Simulation summary

When Ir on Si's site in β-Si3N4 [P63/m] (charge +1, no free-carrier scattering, 1e20 defects/cm³, averaged over directions) is calculated with r2SCAN + T-matrix and Boltzmann transport (remark: this method missed its lab check on dopants that give free carriers; the defect's scattering is probably a little low; this method makes the pure crystal's conductivity far too high), the 300 K lattice thermal conductivity with phonon MFPs boundary-limited to 20 nm is 16.3 W m-1 K-1, the 300 K lattice thermal conductivity with phonon MFPs boundary-limited to 100 nm is 27.2 W m-1 K-1 and the 300 K lattice thermal conductivity with phonon MFPs boundary-limited to 1000 nm is 36.3 W m-1 K-1. We ran r2SCAN + T-matrix and Boltzmann transport on a Hf-for-In substitution (Hf_In) in ZnInGaO4 [R3m] (ordered model, q = +1, n_def = 1×10²⁰ cm⁻³, without phonon-carrier scattering) (remark: this method missed its lab check on dopants that give free carriers; the defect's scattering is probably a little low; the real, disordered material conducts heat much less well) and found that its lattice thermal conductivity along the c axis at 300 K is 15.7 W m-1 K-1. When a Fe-for-C substitution (Fe_C) in 3C-SiC [F-43m] (charge state +3, 3 unpaired electrons, off-site Fe resembling a vacancy-interstitial pair, free-carrier scattering neglected) is calculated with PBEsol (partly with r2SCAN force constants) + T-matrix and Boltzmann transport (remark: the same calculation in r2SCAN missed its lab check on dopants that give free carriers; the defect's scattering is probably a little low; leaves out scattering by the defect's spin or reorientation; may not be converged in the phonon mesh; rough, as it's largely extrapolated to long waves; from a small supercell, whose images affect the defect strongly), the phononic thermal conductivity at 300 K with 1 × 10²¹ defects per cubic centimetre is 60.2 W m-1 K-1. When an As-for-Zn substitution (As_Zn) in ZnTe ([defect] = 1×10²⁰ cm⁻³, q = +1, ignoring scattering from mobile carriers) is calculated with PBEsol (partly with r2SCAN force constants) + T-matrix and Boltzmann transport (remark: the same calculation in r2SCAN missed its lab check on dopants that give free carriers; the defect's scattering is probably a little low; from a small supercell, whose images affect the defect strongly), the 300 K lattice thermal conductivity with phonon MFPs boundary-limited to 20 nm is 2.32 W m-1 K-1, the 300 K lattice thermal conductivity with phonon MFPs boundary-limited to 100 nm is 4.22 W m-1 K-1 and the 300 K lattice thermal conductivity with phonon MFPs boundary-limited to 1000 nm is 6.82 W m-1 K-1. We ran PBEsol (partly with r2SCAN force constants) + T-matrix and Boltzmann transport on a vanadium-for-Ga substitution in β-Ga2O3 [C2/m] (direction-averaged, octahedral Ga position, defect charge +2, N_defect = 1 x 10^20 cm^-3, carrier scattering of phonons omitted) (remark: the same calculation in r2SCAN missed its lab check on dopants that give free carriers; the defect's scattering is probably a little low; the change in the bonds probably reaches beyond the atoms calculated) and found that its κ_lat at 300 K with the defect modeled as a pure force-constant perturbation is 13.5 W m-1 K-1. We ran HSE06 (partly with r2SCAN force constants) + T-matrix and Boltzmann transport on a C-for-O substitution (C_O) in ZnO (C relaxed into a vacancy–C_i-like complex with q = +4, phonon–electron scattering omitted, directional avg.) (remark: the same calculation in r2SCAN missed its lab check on dopants that give free carriers; the defect's scattering is probably a little low; rough, as it's largely extrapolated to long waves; from a small supercell, whose images affect the defect strongly; rough, as an atom is too loosely held to be harmonic; the force constants are rough) and found that its phononic thermal conductivity at 300 K with 1 × 10²¹ defects per cubic centimetre is 4.72 W m-1 K-1. When Fe at an interstitial site (Fe_i) in BN [F-43m] (charge state -1, 1 unpaired electron, free-carrier scattering neglected) is calculated with HSE06 (partly with r2SCAN force constants) + T-matrix and Boltzmann transport (remark: the same calculation in r2SCAN missed its lab check on dopants that give free carriers; the defect's scattering is probably a little low; leaves out scattering by the defect's spin or reorientation; may not be converged in the phonon mesh; rough, as it's largely extrapolated to long waves; from a small supercell, whose images affect the defect strongly), the phononic thermal conductivity at 300 K with 1 × 10²¹ defects per cubic centimetre is 71.3 W m-1 K-1. When a C-for-Zn substitution (C_Zn) in ZnSe (neutral charge state, defect density 1×10²⁰ cm⁻³) is calculated with HSE06 (partly with r2SCAN force constants) + T-matrix and Boltzmann transport (remark: the same calculation in r2SCAN missed its lab check; from a small supercell, whose images affect the defect strongly), the κ_lat at 300 K with the defects modeled as pure mass disorder is 15.7 W m-1 K-1 and the κ_lat at 300 K with the defect modeled as a pure force-constant perturbation is 9.02 W m-1 K-1. We ran r2SCAN + T-matrix and Boltzmann transport on Co on Ga's site in wurtzite GaN [P63mc] (charge +2, no free-carrier scattering, 1e20 defects/cm³, averaged over directions) (remark: this method missed its lab check on dopants that give free carriers; the defect's scattering is probably a little low; the change in the bonds probably reaches beyond the atoms calculated) and found that its 300 K lattice thermal conductivity with phonon MFPs boundary-limited to 20 nm is 17.1 W m-1 K-1, its 300 K lattice thermal conductivity with phonon MFPs boundary-limited to 100 nm is 40.5 W m-1 K-1 and its 300 K lattice thermal conductivity with phonon MFPs boundary-limited to 1000 nm is 87.4 W m-1 K-1. We ran HSE06 (partly with r2SCAN force constants) + T-matrix and Boltzmann transport on a C-for-O substitution (C_O) in sapphire (Al2O3) (neutral defect with 2 unpaired electrons, concentration 1 × 10²⁰ cm⁻³, directionally averaged) (remark: the same calculation in r2SCAN missed its lab check; leaves out scattering by the defect's spin or reorientation) and found that its κ_lat at 300 K with the defects modeled as pure mass disorder is 37.2 W m-1 K-1 and its κ_lat at 300 K with the defect modeled as a pure force-constant perturbation is 34.9 W m-1 K-1. When Ru at an interstitial site (Ru_i) in AlN (q = +2, defect density 1×10²⁰ cm⁻³, without phonon-carrier scattering, orientational average) is calculated with PBEsol (partly with r2SCAN force constants) + T-matrix and Boltzmann transport (remark: the same calculation in r2SCAN missed its lab check on dopants that give free carriers; the defect's scattering is probably a little low), the 300 K lattice thermal conductivity with phonon MFPs boundary-limited to 20 nm is 23.9 W m-1 K-1, the 300 K lattice thermal conductivity with phonon MFPs boundary-limited to 100 nm is 43.9 W m-1 K-1 and the 300 K lattice thermal conductivity with phonon MFPs boundary-limited to 1000 nm is 68.2 W m-1 K-1. We ran r2SCAN + T-matrix and Boltzmann transport on a Hf-for-Ga substitution (Hf_Ga) in GaAs (1 × 10²⁰ cm⁻³ neutral defects, each with 1 unpaired spin) (remark: this method missed its lab check; leaves out scattering by the defect's spin or reorientation; the force constants are rough; sensitive to a small gap between the defect's levels) and found that its κ_lat at 300 K with the defects modeled as pure mass disorder is 27.3 W m-1 K-1 and its κ_lat at 300 K with the defect modeled as a pure force-constant perturbation is 25.2 W m-1 K-1. When a Ru-for-Ga substitution (Ru_Ga) in GaP ([defect] = 1×10²⁰ cm⁻³, q = +1, ignoring scattering from mobile carriers) is calculated with r2SCAN + T-matrix and Boltzmann transport (remark: this method missed its lab check on dopants that give free carriers; the defect's scattering is probably a little low), the 300 K lattice thermal conductivity with phonon MFPs boundary-limited to 20 nm is 7.16 W m-1 K-1, the 300 K lattice thermal conductivity with phonon MFPs boundary-limited to 100 nm is 18.4 W m-1 K-1 and the 300 K lattice thermal conductivity with phonon MFPs boundary-limited to 1000 nm is 45.7 W m-1 K-1. We ran HSE06 (partly with r2SCAN force constants) + T-matrix and Boltzmann transport on a Si-for-In substitution (Si_In) in InN ([defect] = 1×10²⁰ cm⁻³, q = +1, ignoring scattering from mobile carriers) (remark: the same calculation in r2SCAN missed its lab check on dopants that give free carriers; the defect's scattering is probably a little low) and found that its in-plane (⊥ c) lattice thermal conductivity at 300 K is 65.5 W m-1 K-1 and its lattice thermal conductivity along the c axis at 300 K is 69.0 W m-1 K-1.